Simulation summary

Formula & Symmetry & Functional & Result \\
\hline
zirconium titanium fluoride ZrTiF$_6$ & #225 & r²SCAN+rVV10 & highest magnetic moment on any atom 1.27 μ_B; saturation magnetization 0.00 T \\
potassium lithium iodide KLiI$_2$ & #122 & HSE06 & calculated minimum direct energy gap 4.42 eV \\